Computed values

Q: What does r2SCAN meta-GGA give for hexagonal TaB2 (remark: not checked against measurements)?
A: The (ħω_p,a)² is 85.0 eV² and the (ħω_p,c)² is 92.2 eV².

Q: What does RPBE give for Be2Ta3 (space group P4/mbm, No. 127) (remark: not checked against measurements)?
A: The (ħω_p,a)² is 15.8 eV² and the (ħω_p,c)² is 29.9 eV².

Task: estimate the r2SCAN with spin–orbit coupling result for OsSi (space group Pm-3m) (remark: not checked against measurements).
Answer: squared Drude plasma energy 22.8 eV²

Q: What does DFT (PBEsol) give for Nb3Be2 (space group P4/mbm) (remark: not checked against measurements)?
A: The (ħω_p,a)² is 15.4 eV² and the (ħω_p,c)² is 27.0 eV².